Simulation summary

compound; space group; system; functional; remark; result
tetragonal Ba2CuO4; #139; Va_O^{×} center (next to 1 Cu), periodic cell with 35 atoms; PBEsol+DMFT; -; "maximum long-time d-shell magnetic moment in the paramagnetic phase 0.199 μ_B; largest instantaneous d-shell magnetic moment 0.918 μ_B"
VSe2; R3m; -; PBEsol+DMFT; -; "maximum long-time d-shell magnetic moment in the paramagnetic phase 0.577 μ_B; largest instantaneous d-shell magnetic moment 1.862 μ_B; quasiparticle mass enhancement factor m*/mb 1.603"
tetragonal MnO2; #87; -; PBEsol+DMFT; not the ground state; "maximum long-time d-shell magnetic moment in the paramagnetic phase 2.910 μ_B; largest instantaneous d-shell magnetic moment 3.115 μ_B"
trigonal MnFe2Co4Pd2; #156; -; PBEsol+DMFT; -; "maximum long-time d-shell magnetic moment in the paramagnetic phase 2.149 μ_B; largest instantaneous d-shell magnetic moment 2.697 μ_B"